Calculated properties

## ZnCl2 (space group Pna21)
r2SCAN results
refractive index na (E ∥ a): 1.732
nb: 1.714
n (E ∥ c): 1.735
experimental value: ZnCl2 (phase not stated): refractive index = 1.687 (single crystal, at 589.3 nm, in the basal plane, birefringent uniaxial form); ZnCl2 (α, I-42d): refractive index = 1.713 (at 589 nm, along c)

## RhAsS (space group Pca21)
r2SCAN results
refractive index na (E ∥ a): 4.051
nb: 4.014
n (E ∥ c): 4.059

## InSn(BF4)F2 (space group C2)
r2SCAN and r2SCAN+rVV10 results
index of refraction (polarization at polar angle 6° from z, azimuth 0° from x): 1.569
index of refraction (polarization at polar angle 84° from z, azimuth 180° from x): 1.573
nb: 1.629

## LaInGeS4 (space group P21)
r2SCAN and r2SCAN+rVV10 results
nb: 2.467
index of refraction (polarization at polar angle 57° from z, azimuth 0° from x): 2.501
index of refraction (polarization at polar angle 33° from z, azimuth 180° from x): 2.661

## BaCa2In6O12 (space group P-6)
r2SCAN results
refractive index for light polarized perpendicular to the c axis: 2.048
n (E ∥ c): 2.075

## SrSe3 (space group P-421m)
r2SCAN results
refractive index for light polarized perpendicular to the c axis: 2.838
n (E ∥ c): 2.816

## ordered AgTe0.5SeS0.5 (space group Cc)
r2SCAN results
index of refraction (polarization at polar angle 17° from z, azimuth 0° from x): 3.506
nb: 3.713
index of refraction (polarization at polar angle 73° from z, azimuth 180° from x): 3.750

## Ba5Sb2O10 (space group Cmc21)
r2SCAN results
refractive index na (E ∥ a): 1.904
nb: 1.920
n (E ∥ c): 1.989

## ordered Cd0.25Zn0.75Se (space group P-4m2)
r2SCAN and r2SCAN+rVV10 results
refractive index for light polarized perpendicular to the c axis: 2.537
n (E ∥ c): 2.547

## CsB3O5 (space group P212121)
r2SCAN results
refractive index na (E ∥ a): 1.557
nb: 1.586
n (E ∥ c): 1.543

## BaAgP3O9 (space group P212121)
r2SCAN results
refractive index na (E ∥ a): 1.632
nb: 1.633
n (E ∥ c): 1.639

## SrSiP2 (space group I-42d)
r2SCAN results
refractive index for light polarized perpendicular to the c axis: 2.987
n (E ∥ c): 2.770

## Cu4TiTe4 (space group I-42m)
r2SCAN results
refractive index for light polarized perpendicular to the c axis: 3.423
n (E ∥ c): 3.479

## MgPtO3 (space group R3c)
r2SCAN results
refractive index for light polarized perpendicular to the c axis: 2.808
n (E ∥ c): 2.942

## Zr7O11N2 (space group P1)
r2SCAN results
index of refraction (polarization at polar angle 64° from z, azimuth −66° from x): 2.344
index of refraction (polarization at polar angle 46° from z, azimuth 52° from x): 2.350
index of refraction (polarization at polar angle 55° from z, azimuth −175° from x): 2.367

## SrSi7N10 (space group Pc)
r2SCAN results
index of refraction (polarization at polar angle 34° from z, azimuth 0° from x): 1.978
nb: 1.980
index of refraction (polarization at polar angle 56° from z, azimuth 180° from x): 1.996

## CuAlTeSe (space group Cc)
r2SCAN results
index of refraction (polarization at polar angle 51° from z, azimuth 0° from x): 2.796
nb: 2.807
index of refraction (polarization at polar angle 39° from z, azimuth 180° from x): 2.815

## ordered ZrSe1.5S0.5 (space group Pmn21)
r2SCAN results
refractive index na (E ∥ a): 3.439
nb: 3.413
n (E ∥ c): 2.341

## Mg4SiS6 (space group Cc)
r2SCAN results
index of refraction (polarization at polar angle 57° from z, azimuth 180° from x): 2.035
nb: 2.062
index of refraction (polarization at polar angle 33° from z, azimuth 0° from x): 2.067

## MgHgTe2 (space group I-42d)
r2SCAN and r2SCAN+rVV10 results
refractive index for light polarized perpendicular to the c axis: 2.754
n (E ∥ c): 2.776

## ZnGaAlTe4 (space group I-4)
r2SCAN results
refractive index for light polarized perpendicular to the c axis: 2.871
n (E ∥ c): 2.887

## ordered W0.75Mo0.25Se0.5S1.5 (space group P-6m2)
r2SCAN and r2SCAN+rVV10 results
refractive index for light polarized perpendicular to the c axis: 3.749
n (E ∥ c): 2.403

## NaLiCO3 (space group P-62m)
r2SCAN results
refractive index for light polarized perpendicular to the c axis: 1.541
n (E ∥ c): 1.399

## Ge2TeS2 (space group Cc)
r2SCAN and r2SCAN+rVV10 results
index of refraction (polarization at polar angle 10° from z, azimuth 0° from x): 2.237
index of refraction (polarization at polar angle 80° from z, azimuth 180° from x): 2.509
nb: 2.806